| Crystal | System | Functional | Remark | Result |
|---|---|---|---|---|
| previously adsorbate-free (110) face of GaAs loaded with 2.2 HF per square nanometer | removal of one surface atom as GaF3(g), in-plane supercell area: 1.35 nm2 | HSE06//r²SCAN+rVV10 | not checked against measurements; an upper bound | E_removal (easiest site found, any ligands from the surface) 2.91 eV |
| SiH2I(ads) → SiH2(ads) + I(ads) on Si-terminated Mo3Si(110) | - | harmonic transition-state theory on optB88-vdW//rev-vdW-DF2 | the same calculation in rev-vdW-DF2 missed its lab check on barriers | 200 °C forward rate constant, log10(k/s⁻¹) 10.7; 300 °C forward rate constant, log10(k/s⁻¹) 11.0; 400 °C forward rate constant, log10(k/s⁻¹) 11.3; 300 °C reverse rate constant per site at unit coverages, log10(k/s⁻¹) 8.3 |
| amorphous SiO2 film surface with an areal OH density of 4.1/nm² | reaction O-H* + Hf(OtBu)4 → O-Hf(OtBu)3* + tBuOH (Hf(OtBu)4 = tetrakis(tert-butoxo)hafnium) at a full inhibitor layer of bis(dimethylamino)dimethylsilane (bound by SiMe2(NMe2)2 + H* → SiC4H12N* + C2H7N; 2.1 per nm²), A = 1.45 nm², P = 10 Pa | transition-state theory on r²SCAN+rVV10 | not checked against measurements; one patch of a glass that a learned potential made; the slab has a lower form; with estimated vibrations | log10 of the rate constant of the reverse reaction in s⁻¹ at 250 °C 6.0; log10 γ (γ = reaction probability per collision) at 250 °C -16.7 |
| bare Cu(111) | reaction HexSH → SH* + C6H13* (HexSH = hexanethiol), 0.88 nm² cell | r²SCAN+rVV10 | crowded by its periodic images | C–S separation at the saddle point for the bond that breaks 2.73 angstrom; lower bound on the imaginary frequency of the transition state 145 cm^-1 |
| 4H-carborundum | Cl–H defect pair (Cl_C–H_i), 4H polytype, charge -1, C1 but nearly Cs symmetry, local vibrational mode: the highest of 3, mainly a stretch of Si-H | HSE06 at r²SCAN's lattice | - | harmonic vibrational wavenumber 2202 cm^-1 |
| aqueous conversion of [AsO2(HO2)2]⁻ (distorted tetrahedral, singlet, ligand bound by 2 O, protonated at O ×2) to [As(HO2)2(OH)4]⁻ (octahedral, singlet, ligand bound by 2 O, protonated at O ×2) | balanced by liquid water; ligand, in any protonation state: peroxide | LC-ωPBE-D3(BJ)/SMD//B3LYP-D4 with no outer waters | not checked against measurements | standard Gibbs energy change at 25 °C 11.2 kJ mol⁻¹ |
| aqueous cleavage of the Ga-O bond of Ga(OH)2(H2O)-OSn(OH)3 (a cluster model of an oxide of In, Ga, Zn or Sn, such as IGZO or ITO) by HF2⁻ | plus 3 explicit H2O, etchant conc. 1 M, route beginning with attachment of the incoming group to the metal | ωB97M-V/C-PCM//B3LYP-D4 | this method missed its lab check; the change with temperature is unreliable; the metal has fewer neighbors than in many solids, so may react far more easily than its film; the metal may hold too few waters; ωB97M-V's barriers on metals are below measured ones; forms with a further bridge, which can be much lower, were left out | base-10 logarithm of the per-bond Eyring rate in s⁻¹ at 80 °C and an etchant concentration of 1 mol L⁻¹ 9.6 |
| Mg and Ta co-doped wurtzite AlN (25% and 12.5% of cation sites, respectively) | zero pressure, one Al30Mg12Ta6N48 SQS | r²SCAN+rVV10 | - | volume/cation 22.64 Å3; axial ratio c/a 1.570; internal parameter u averaged over the cell 0.3865 |